First-principles data

Ca₂Sc₂O₅ (space group P4/mmm) was studied in MN12-SX, where its computed direct gap Eg,dir equals 3.634 eV.
Within BEEF-vdW, MnNiGa₄ (space group P4/mmm) is found to have a formation enthalpy of -0.20 eV/atom.
Ti₃Pd₂PtIn₃ (space group P6̄2m) (+1.2% uniaxial strain parallel to [0001]) was studied in DFT-HSE06, where its computed energy gap equals 0.00 eV.
C₂₀H₁₀I₈O₄ (space group P1̄) was studied in HSE06+D3(BJ), where its computed energy gap equals 2.79 eV.
Within BLYP, Zr₄PtGa (space group I422) is found to have a N(E) within ~0.2 eV of EF of 1.056 states/eV per atom.
Within HSE06+D3, C₂₀H₁₈ (space group C2) (+2.4% equibiaxial strain in (001)) is found to have a computed direct gap Eg,dir of 4.157 eV, a ΔE vs. the undeformed cell of 0.074 meV per atom and a mean biaxial stress (tension positive) of 0.220 GPa.
Zn₅HgSe₃Te₃ (space group P3m1) (under 0.5 GPa) was studied in DFT-PBEsol, where its strong optical absorption onset E_onset at 10 μm⁻¹ equals 2.462 eV, its R at 589 nm equals 28.94 %, its index of refraction at 589 nm equals 3.303, its imaginary part of the refractive index at 589 nm equals 0.281, its index of refraction at 193 nm equals 1.629 and its imaginary part of the refractive index at 193 nm equals 2.427.
Zn₂SnSiO₆ (space group R3) was studied in OFR2, where its volume per atom equals 9.9 Å³ per atom.
Ga3Al2P4As (space group R3m) (+1.5% biaxial strain in the (0001) plane) was studied in DFT-HSE06, where its cell length a equals 3.952 angstrom, its c equals 47.38 angstrom, its density ρ equals 3.591 g/cm³, its mean NN distance equals 2.380 angstrom, its d_min(Ga–first shell) equals 2.370 angstrom and its longest Ga–neighbour distance in the first coordination sphere equals 2.456 angstrom.
Within DFT-HSE06, Co₆PtGe₄ (space group P3m1) (-3% equibiaxial strain in (0001)) (remark: doubtful: the cell isn't fully relaxed) is found to have a computed energy gap of 0.00 eV.
Within DFT-PBEsol, Hg₄SSe₃ (space group Pmm2) is found to have a softest optical mode frequency at q = 0 (negative if unstable) of 18.37 cm-1.
Within DFT (LDA), CsTaF₆ (space group R3̄) (remark: doubtful: it includes the strain energy of another functional's geometry) is found to have a formation enthalpy of -3.49 eV/atom.